Computed values

HSE06 hybrid DFT predicts that C(O)–Lu(Hf) in monoclinic HfO2 (remark: the host may rearrange around C_O–Lu_Hf(+5); C_O–Lu_Hf(+5) may not be converged; the host may rearrange around C_O(+6); C_O(+6) may not be converged) has a binding energy (C(O)^{••••••} + Lu(Hf)′ -> (C(O)-Lu(Hf))^{•••••}, > 0 is attractive) of 1.51 eV.
r2SCAN with HSE06 band edges predicts that Ti on Lu's site in Lu2Ti4O11 [C2/c] (remark: further charges may be stable) has an E_ZPL (hole capture, initial charge 0) of 3.81 eV, a relaxation energy E_rel (hole capture, initial charge 0) of 0.84 eV, an average phonon energy for hole capture in charge state 0 of 78 meV, a Huang–Rhys factor (lower bound) for hole capture in the 0 charge state of 10.7, a classical hole capture barrier (q = 0) of 2.63 eV and a peak photon energy emitted if hole capture by the 0 charge state is radiative of 2.97 eV.
r2SCAN meta-GGA predicts that Ga(Hf)–Mg(Hf) in ordered Hf0.5Zr0.5O2 [Pc, #7] (an ordered alloy) (remark: the host may rearrange around Ga_Hf–Mg_Hf(-1); the host may rearrange around Mg_Hf(0)) has a binding energy (Ga(Hf)′ + Mg(Hf)^{×} -> (Ga(Hf)-Mg(Hf))′, > 0 is attractive) of 0.68 eV.
DD-RSH-CAM predicts that In on Cd's site in CsYCdSe3 [Cmcm] has a (+1/−1) defect level above the top of the valence band of 2.97 eV and a (+1/−1) defect level below the bottom of the conduction band of 0.81 eV.
r2SCAN with HSE06 band edges gives N on O's site in Bi2Ti4O11 [C2/c] (site 8f at 0.18 0.26 0.72) a 300 K emission peak width (FWHM) for capture of a CBM electron by the 0 charge state of 0.59 eV.
r2SCAN meta-GGA predicts that the Ca2PdPtZn (010) surface [Imm2, #44] (top layer Ca, then PdPtZn) has an isotropic part of the surface stress tensor (positive for tension) of 1.5 N/m.
r2SCAN with HSE06 band edges gives V(B) in RbNa2BO3 [Pmmn, #59] (in the growth that favours it most) (remark: further charges may be stable) a formation energy E_f of the defect with charge +1 for a Fermi level at the top of the valence band of 0.27 eV, a formation energy E_f of the defect with charge 0 for a Fermi level at the top of the valence band of 1.81 eV, a formation energy E_f of the defect with charge -2 for a Fermi level at the top of the valence band of 6.96 eV and a formation energy E_f of the defect with charge -3 for a Fermi level at the top of the valence band of 11.62 eV.
r2SCAN meta-GGA predicts that the CaPt2Al2 (101) surface [I4/mmm, #139] (top layer Al, then Pt) has a work function of 4.40 eV.
r2SCAN with HSE06 band edges gives Ho on Y's site in YSc2N3 [P-3m1] (in the growth that favours it most) a formation energy for EF in the middle of the band gap of 0.01 eV.
r2SCAN meta-GGA predicts that the MgAl4O7 (100) surface [C2/c, #15] (top layer O, then Al, from the bulk band edges) has an ionization potential of 7.93 eV.
r2SCAN+rVV10 with HSE06 band edges predicts that Ta(Ti) in TiF4 [Pnma, #62] (site 4c at 0.07 0.25 0.14) (remark: further charges may be stable; Its formation energy is below zero at every Fermi level, so either the crystal takes up this defect in bulk, or a competing phase that would limit it isn't listed) has a number of unpaired electrons per defect of charge +1 of 0.00 and a number of unpaired electrons per defect of charge 0 of 1.
r2SCAN meta-GGA predicts that the ordered Zr0.5Ti0.5O2 (010) surface [P2/c, #13] (top layer 2 O, then Zr) has a surface energy σ of 0.77 J/m^2.